[LDA+U] Au2TiF6 [P-31m]: calculated smallest direct gap = 0.900 eV
[PBEsol] cubic Co₃NiSi₈ [Pm3̄m, no. 221], +1.5% isotropic strain within the (110) plane: electron-phonon coupling constant λ = 0.300, electrons' mean free path at 300 K = 13.98 nm
[vdW-DF] tetragonal In₂AlGaS₄ [I4̄2m, no. 121]: formation energy = -0.92 eV per atom
[r²SCAN+SOC] orthorhombic MgZnAl [Imma, no. 74]: formation energy = -0.06 eV per atom
[PBEsol] rhombohedral KSbTe₂ [R3m, no. 160]: volume = 34.9 Å³ per atom
[MACE-MPA-0+D3(BJ) (machine-learned potential)] rhombohedral Mg₅Se₂Te₃ [R3m, no. 160]: volume = 30.1 Å³ per atom
[PBEsol] tetragonal Mg₄RhAg [P4/mmm, no. 123]: density of states within about 0.2 eV of the Fermi level = 0.284 states/eV per atom, shear modulus (Hill average) = 36.84 GPa, Young's modulus (Hill average) = 93.08 GPa, elastic constant C11 = 105.3 GPa, elastic constant C12 = 66.88 GPa, elastic constant C13 = 50.61 GPa
[vdW-DF-C09] PbMg2H6 [P4/mmm]: calculated band gap = 1.18 eV
[r2SCAN] rhombohedral HfCoNiSi₃ [R3m, no. 160], under 4 GPa: calculated band gap = 0.00 eV
[LDA] Sc4AsSb2Bi [P2/m]: density of states within about 0.2 eV of the Fermi level = 0.197 states/eV per atom
[HSE06] LaNi3Cu2 [Cmmm]: density of states within about 0.2 eV of the Fermi level = 0.320 states/eV per atom
[DSH] tetragonal NaMg₂AlS₄ [I4̄2m, no. 121], +1.2% isotropic strain within the (100) plane: calculated band gap = 5.43 eV
[BEEF-vdW] tetragonal Ba₂MgAu [P4/mmm, no. 123]: volume = 37.1 Å³ per atom
[B3PW91] trigonal In₃P₂As [P3m1, no. 156]: calculated band gap = 1.18 eV
[HSE06] tetragonal SrAuSF [P4/nmm, no. 129]: formation energy = -1.99 eV per atom
[LAK] W2NbB2 [P4/mbm]: density of states within about 0.2 eV of the Fermi level = 0.455 states/eV per atom
[PBEsol] rhombohedral Mo₃Co₃Al₂ [R32, no. 155], under 12 GPa: density of states within about 0.2 eV of the Fermi level = 0.815 states/eV per atom
[rVV10] Hf2SnS4TeSe [Cm]: formation energy = -1.08 eV per atom
[LDA] α-germanium nitride, +2.4% isotropic strain within the (112̄0) plane: volume = 12.4 Å³ per atom
[PBEsol] tetragonal Fr₂MgH₄ [I4/mmm, no. 139]: elastic Debye temperature = 186.5 K
[PBEsol] InAlGa2As4 [I-4]: highest zone-centre vibration of the computed cell = 338.6 cm⁻¹, energy of mixing from InGa3As4 and InAl3As4 in the I-42m structure = 1.689 meV/atom
[HSE06] VRuCoSi3 [R3m], -1% biaxial strain in the (0001) plane: volume = 13.6 Å³ per atom
[PET-MAD-S 1.6+D3(BJ) (machine-learned potential)] monoclinic InAlCl₆ [C2, no. 5], +1% isotropic strain within the (001) plane: energy relative to the unstrained cell = 1.191 meV/atom, mean in-plane stress, positive in tension = 0.775 GPa
[PBEsol] trigonal LaAl₂LuO₆ [P3m1, no. 156]: mean electron effective mass = 0.37 electron masses